First-principles data

[r²SCAN] La3IrPt2 (C2/m), Pd substituting for Pt (site 2 of 2), 1 in 12: substitution energy = 0.81 eV